Computed values

When HfFe2Si2 in I4/mmm is calculated with DFT (r2SCAN), the mass per unit volume is 8.22 g/cc and the electronic DOS g(E_F) is 0.25 per eV per atom. When PdAlO4 in Cmmm is calculated with DFT (r2SCAN), the mass per unit volume is 5.56 g/cc, the decomposition energy (negative if stable) is 122 meV/atom, the cohesive energy of the solid is 4.66 eV atom⁻¹ and the electronic DOS g(E_F) is 0.34 per eV per atom. When VNb₁₁B₂₃H in P1 is calculated with DFT (r2SCAN), the mass per unit volume is 6.71 g/cc, the cohesive energy of the solid is 6.84 eV atom⁻¹ and the electronic DOS g(E_F) is 0.282 per eV per atom. We ran DFT (r2SCAN) on ZnK₂S₂ in Ibam and found that its mass per unit volume is 2.64 g/cc, its decomposition energy (negative if stable) is -48 meV/atom and its cohesive energy of the solid is 3.09 eV atom⁻¹. When TaMoB in Fmmm is calculated with DFT (r2SCAN), the mass per unit volume is 12.40 g/cc, the decomposition energy (negative if stable) is 177 meV/atom, the cohesive energy of the solid is 7.06 eV atom⁻¹ and the electronic DOS g(E_F) is 0.25 per eV per atom. We ran r²SCAN+rVV10 on Ca3Sc8In3S16 in R-3m and found that its mass per unit volume is 3.33 g/cc, its decomposition energy (negative if stable) is 49 meV/atom, its cohesive energy of the solid is 5.23 eV atom⁻¹ and its electronic DOS g(E_F) is 0.20 per eV per atom. When PbMoO4 (I41/a) is measured, the density is 6950 kg/m³ (scheelite, 298 K). We ran r²SCAN+rVV10 on wulfenite (lead molybdate) and found that its mass per unit volume is 6.92 g/cc, its decomposition energy (negative if stable) is -95 meV/atom and its cohesive energy of the solid is 5.42 eV atom⁻¹. When In2AsP in I-42d is calculated with r²SCAN+rVV10, the mass per unit volume is 5.20 g/cc, the decomposition energy (negative if stable) is 2 meV/atom and the cohesive energy of the solid is 3.33 eV atom⁻¹. When rubidium niobate (RbNbO₃) in R3m is calculated with DFT (PBEsol), the mass per unit volume is 5.60 g/cc and the decomposition energy (negative if stable) is 22 meV/atom. When Ba₂Sr₃O₉ in C2 is calculated with DFT (r2SCAN), the mass per unit volume is 5.15 g/cc, the decomposition energy (negative if stable) is 31 meV/atom and the cohesive energy of the solid is 4.69 eV atom⁻¹. When LaBS₃ in Pna2₁ is calculated with DFT (r2SCAN), the mass per unit volume is 3.83 g/cc, the decomposition energy (negative if stable) is -48 meV/atom and the cohesive energy of the solid is 5.35 eV atom⁻¹. When SnTa2TeO10 in P1 is calculated with DFT (r2SCAN), the mass per unit volume is 7.70 g/cc, the decomposition energy (negative if stable) is 23 meV/atom and the cohesive energy of the solid is 5.75 eV atom⁻¹.